Simulation summary

crystal & symmetry & system & experiment & functional & remark & ρ(300 K) [μΩ·cm] \\
\hline
AgAl5 & C2/m & - & - & r²SCAN & - & 6.3 \\
Ti$_{2}$Nb$_{2}$CN$_{2}$ & Imm2 & - & - & r²SCAN & - & 48.3 \\
TaW$_{3}$ & Pm$\bar{3}$n & - & - & r²SCAN & - & 43.7 \\
ZrNi6Al & P4/mmm & - & - & GGA-PBEsol & - & 18.6 \\
SnMgAu$_{2}$Sr & I$\bar{4}$m2 & - & - & GGA-PBEsol & - & 23.8 \\
Ti2NbCu & Fm-3m & - & - & GGA-PBEsol & - & 37.9 \\
NiPtRu$_{2}$ & P4mm & - & - & GGA-PBEsol & - & 12.5 \\
InTa$_{3}$ & P4/mmm & - & - & GGA-PBEsol & - & 26.5 \\
TaGeSi & Cmmm & - & TaGeSi (P6222): resistivity = 60 μΩ cm (298 K) & GGA-PBEsol & - & 10.2 \\
PtZrGe$_{2}$ & P4/nmm & - & - & GGA-PBEsol & - & 30.5 \\
ordered CuS$_{0.5}$Te$_{0.5}$ & P$\bar{4}$m2 & (100)-plane biaxial strain: +2.4% & - & GGA-PBEsol & - & 27.6 \\
Mo$_{2}$Si & I4/mcm & - & - & r²SCAN & - & 35.5 \\
GaHf$_{2}$C & R$\bar{3}$m & - & - & GGA-PBEsol & - & 15.8 \\
RhYPO & P4/nmm & - & - & GGA-PBEsol & - & 51.5 \\
PtSrAs & I4$_{1}$md & - & - & r²SCAN & doubtful & 42.3 \\
Ti2VMo2 & R-3m & - & - & GGA-PBEsol & - & 44.4 \\
SnZr$_{6}$Al & P$\bar{6}$m2 & lattice fixed to that of MgZr$_{6}$Sn & - & r²SCAN & - & 78.5 \\
SnHfCu & P6$_{3}$mc & lattice fixed to that of CuTiSn & - & r²SCAN & - & 29.7 \\
VZrHf$_{2}$N$_{4}$ & P3m1 & lattice fixed to that of Hf$_{2}$ZrTaN$_{4}$ & - & r²SCAN & - & 114.1 \\
InZnZr$_{2}$ & Cmmm & - & - & GGA-PBEsol & - & 23.9 \\
delafossite PdCoO2 & R-3m & at 2.5 GPa & PdCoO2 (delafossite, R-3m) at ambient pressure: resistivity = 2 μΩ cm (in the basal plane, 298 K) & GGA-PBEsol & - & 4.1 \\
InPt$_{6}$Ge & I$\bar{4}$2m & - & - & GGA-PBEsol & doubtful & 48.3 \\
AlPdSrSi$_{2}$ & I$\bar{4}$m2 & - & - & r²SCAN & - & 21.2 \\
InCuTi$_{4}$N$_{2}$ & P$\bar{6}$m2 & - & - & GGA-PBEsol & - & 65.8 \\